Calculated properties

When an isolated sheet of monoclinic InSeF (C2/m, monoclinic) (1 monolayer) is calculated with HSE06+D3, the ionization potential is 6.7 eV. We ran HSE06 on the (10-10) surface of Sn2NiF6 (P-3) (10.1 Å film) and found that its surface energy is 0.2 J/m².